Computed values

We ran r2SCAN on triclinic Fe₃Mg₂GeSi₂N₈ [#1] and found that its bulk modulus K is 180 GPa.